We ran HSE06 on r²SCAN+rVV10 geometries on a free-standing (100) film of 2 cation layers cut from polar orthorhombic (Pca21) HfO2 (polar axis c, with 2 H2O taken up on each face per 25 Å² cell) (remark: the same calculation in r2SCAN+rVV10 missed its lab check) and found that its specific surface energy (mean of both faces, relative to the crystal and free H2O at 0 K) is 0.02 J/m2.

We ran LDA on rescaled PBEsol geometries on the (4 3 1̄)-oriented surface of W (Im3̄m, no. 229) (unreconstructed, vicinal to (110)) (remark: not checked against measurements) and found that its specific surface energy is 3.87 J/m2.

We ran PBEsol on r²SCAN+rVV10 geometries on an unsupported 5-cation-layer ZrO₂ (111) slab cleaved from the monoclinic P21/c phase (with 1 NH3 taken up on each face per 49 Å² cell) (remark: not checked against measurements) and found that its specific surface energy (mean of both faces, relative to the crystal and free NH3 at 0 K) is 0.83 J/m2, its relative energy (references: bulk monoclinic P21/c and free NH₃, 0 K) is 255.2 meV per cation and its adsorption energy per NH₃ relative to the bare film (negative if favorable) is -1.404 eV.

When a free-standing (111) film of 5 cation layers cut from polar orthorhombic (Pca21) Hf0.5Zr0.5O2 (polar axis c, Hf and Zr in alternate planes, with 1 × (O replaced by N on the positive face and O replaced by F on the negative face) per 45 Å² cell) is calculated with one-shot HSE06 on r²SCAN+rVV10 orbitals and geometries (remark: not checked against measurements), the specific surface energy (mean of both faces, relative to the crystal and free HF and NH3 and H2O at 0 K) is 1.30 J/m2, the energy relative to the bulk monoclinic (P21/c) phase and free HF and NH3 and H2O at 0 K is 434.8 meV per cation, the bulk energy difference ΔE, parent phase minus monoclinic (P21/c) phase is 66.1 meV per cation, the energy change from the bare film (per pair of charges put on the faces, taking up HF and NH3 and giving off H2O, negative if favorable) is 0.034 eV and the change in ionization potential relative to the bare film (from the bulk VBM, averaged over both surfaces) is -0.28 eV.

When an unsupported ultrathin film of rutile-phase SnO₂ (P42/mnm) consisting of 4 cation planes parallel to (110) (in-plane lattice relaxed, with areas as cut, bare) is calculated with PBEsol on r²SCAN+rVV10 geometries (remark: not checked against measurements), the specific surface energy (mean of both faces) is 1.12 J/m2, the total energy minus that of the bulk rutile (P42/mnm) phase is 374.9 meV per cation and the absolute vacuum-level difference between the two surfaces is 0.00 eV.

We ran r²SCAN+rVV10//rev-vdW-DF2 on the (110) facet of HfSi (Pnma, no. 62) (outer planes as cut: Hf/Hf/Si/Si at depths of 0.0/0.5/0.9/1.2 Å, axes: 6.9 × 3.8 × 5.2 Å) (remark: not checked against measurements) and found that its specific surface energy (at mid-range chemical potentials) is 2.70 J/m2.

When the (112) facet of TiN (Fm3̄m, no. 225) (unreconstructed, vicinal to N-ended (111), second lowest-energy edge termination in PBEsol at midway chemical potentials, whose least coordinated atom is Ti with 3 neighbours, with 1.3 fewer N atoms per period than the crystal and its terraces would have) is calculated with PBEsol (remark: not checked against measurements), the specific surface energy (chemical potentials midway between the pure elements' limits) is 3.17 J/m2.

When a (001)-cut slab of alpha-PbO₂-type TiO₂ (Pbcn) with 6 cationic layers and vacuum on both sides (indexed on a 4.5 × 5.5 × 4.9 Å cell, bare) is calculated with PBEsol on r²SCAN+rVV10 geometries (remark: not checked against measurements), the specific surface energy (mean of both faces) is 1.20 J/m2 and the absolute vacuum-level difference between the two surfaces is 0.00 eV.

When a substrate-free alpha-Ga₂O₃ film (R3̄c corundum) with (011̄2) orientation and 4 layers of cations (indexed on a 5.0 × 5.0 × 13.4 Å cell, bare) is calculated with HSE06 on r²SCAN+rVV10 geometries (remark: not checked against measurements), the specific surface energy (mean of both faces) is 1.35 J/m2, the energy relative to the bulk β (C2/m) phase is 634.1 meV per cation, the energy of the crystal that it was cut from relative to the bulk β (C2/m) phase is 73.3 meV per cation and the absolute vacuum-level difference between the two surfaces is 0.00 eV.

When the (335) facet of CoSi₂ (fluorite structure, unreconstructed, terrace ending in a whole Si-Co-Si layer, vicinal to (111), lowest-energy edge termination in PBEsol at midway chemical potentials, whose least coordinated atom is Si with 5 neighbours, with 1 more Si atom per period than the crystal and its terraces would have) is calculated with LDA on rescaled PBEsol geometries (remark: not checked against measurements), the specific surface energy (chemical potentials midway between the pure elements' limits) is 2.06 J/m2.

We ran RPBE//rev-vdW-DF2 on the (210) facet of AlMo₃ (Pm3̄n, no. 223) (outer planes as cut: AlMo4/Mo/Al/Mo at depths of 0.0/0.6/1.1/1.7 Å) (remark: not checked against measurements) and found that its specific surface energy (at mid-range chemical potentials) is 2.87 J/m2.

When the (210) facet of TiSi (Pnma, no. 62) (outer planes as cut: Ti2/Si2/Si2/Ti2 at depths of 0.0/0.1/1.8/1.9 Å, axes: 6.5 × 3.6 × 5.0 Å) is calculated with rev-vdW-DF2 (remark: not checked against measurements), the specific surface energy is 2.73 J/m2.

When the (311) surface of NiSi2 (Fm-3m) (outer planes as cut: Si/Si/Ni/Si at depths of 0.0/0.8/1.2/1.6 Å) is calculated with r²SCAN+rVV10//rev-vdW-DF2 (remark: not checked against measurements), the specific surface energy (at mid-range chemical potentials) is 1.83 J/m2.

We ran RPBE on rescaled PBEsol geometries on the (3 1̄ 1)-oriented surface of Al (Fm3̄m, no. 225) (unreconstructed, vicinal to (100)) (remark: not checked against measurements) and found that its specific surface energy is 0.89 J/m2.